Computed values

Co-Al compound Co5Al4 [I4/mmm, No. 139] | PET-OMat-S (machine-learned potential) | elastic constant C44: 109.2 GPa | Poisson's ratio (Hill average): 0.314 | longitudinal speed of sound in a polycrystal: 6.092 km/s | transverse speed of sound in a polycrystal: 3.173 km/s | elastic Debye temperature: 460.0 K
Zr-Ir-Pb compound ZrIrPb [P-62m, No. 189] | PET-MAD-S 1.6 (machine-learned potential) | elastic constant C44: 66.89 GPa | Poisson's ratio (Hill average): 0.420 | longitudinal speed of sound in a polycrystal: 3.672 km/s | transverse speed of sound in a polycrystal: 1.361 km/s | elastic Debye temperature: 169.1 K
calcium magnesium germanide CaMgGe [P-62m, No. 189] | LDA | elastic constant C44: 50.75 GPa | Poisson's ratio (Hill average): 0.170 | longitudinal speed of sound in a polycrystal: 5.789 km/s | transverse speed of sound in a polycrystal: 3.651 km/s | elastic Debye temperature: 428.4 K
Pt-Co compound Pt2Co3 [P-3m1, No. 164] | PBEsol | elastic constant C44: 3.91 GPa | largest spin moment on one atom: 1.910 μB
titanium aluminum nitride Ti4AlN4 [I4/m, No. 87] | PET-OMat-S (machine-learned potential) | elastic constant C44: 137.6 GPa | Poisson's ratio (Hill average): 0.246 | longitudinal speed of sound in a polycrystal: 8.939 km/s | transverse speed of sound in a polycrystal: 5.185 km/s | elastic Debye temperature: 783.2 K
ordered In0.5Ga0.5As [P-4m2, No. 115], using the InGaSb2 cell parameters | PBEsol | elastic constant C44: 26.56 GPa | Poisson's ratio (Hill average): 0.030 | longitudinal speed of sound in a polycrystal: 3.338 km/s | transverse speed of sound in a polycrystal: 2.324 km/s | elastic Debye temperature: 237.9 K
WCu2Al [P4/mmm] | PET-OMat-S (machine-learned potential) | elastic constant C44: 137.4 GPa | Poisson's ratio (Hill average): 0.293 | longitudinal speed of sound in a polycrystal: 5.187 km/s | transverse speed of sound in a polycrystal: 2.807 km/s | elastic Debye temperature: 392.9 K
ordered Mg0.5Zn0.5Se [P-6m2, No. 187] | PBEsol | elastic constant C44: 23.78 GPa | Poisson's ratio (Hill average): 0.360 | longitudinal speed of sound in a polycrystal: 4.250 km/s | transverse speed of sound in a polycrystal: 1.986 km/s | elastic Debye temperature: 233.5 K
Ti-Sn compound Ti3Sn [Pm-3m, No. 221] | PBEsol | elastic constant C44: 92.32 GPa | Poisson's ratio (Hill average): 0.364
Hf-Fe-In compound Hf2FeIn [P4/mmm, No. 123] | PET-OMat-S (machine-learned potential) | elastic constant C44: 27.56 GPa | Poisson's ratio (Hill average): 0.355 | longitudinal speed of sound in a polycrystal: 3.625 km/s | transverse speed of sound in a polycrystal: 1.720 km/s | elastic Debye temperature: 216.6 K
Cd3 S2 Te4 Zn3 [P3m1, No. 156] | Stillinger-Weber (force field) | elastic constant C44: 23.40 GPa | Poisson's ratio (Hill average): 0.309 | longitudinal speed of sound in a polycrystal: 3.968 km/s | transverse speed of sound in a polycrystal: 2.086 km/s | elastic Debye temperature: 229.2 K
Ba-Sr-Ir-Zn compound BaSrIrZn6 [P3m1, No. 156] | PET-OMat-S (machine-learned potential) (remark: doubtful: it relaxed to a cell whose proportions differ from the given one's by over 8%) | elastic constant C44: 5.84 GPa | Poisson's ratio (Hill average): 0.389 | longitudinal speed of sound in a polycrystal: 2.640 km/s | transverse speed of sound in a polycrystal: 1.127 km/s | elastic Debye temperature: 135.9 K
C1 Mn2 Si2 Ta2 [I4/mmm, No. 139] | r2SCAN (remark: doubtful) | elastic constant C44: 84.04 GPa | Poisson's ratio (Hill average): 0.251 | longitudinal speed of sound in a polycrystal: 6.106 km/s | transverse speed of sound in a polycrystal: 3.521 km/s | elastic Debye temperature: 497.3 K
V-Zr compound V4Zr [I4/m, No. 87] | PET-OMat-S (machine-learned potential) | elastic constant C44: 11.44 GPa | Poisson's ratio (Hill average): 0.438 | longitudinal speed of sound in a polycrystal: 4.914 km/s | transverse speed of sound in a polycrystal: 1.631 km/s | elastic Debye temperature: 222.1 K
RbPtO6I [P312] | MACE-MPA-0 (machine-learned potential) | elastic constant C44: 11.95 GPa | Poisson's ratio (Hill average): 0.302 | longitudinal speed of sound in a polycrystal: 3.650 km/s | transverse speed of sound in a polycrystal: 1.945 km/s | elastic Debye temperature: 250.4 K
CrTiSiC3 [P3m1], on the lattice of WTiSiC3 | PET-OMat-S (machine-learned potential) | elastic constant C44: 34.55 GPa | Poisson's ratio (Hill average): 0.297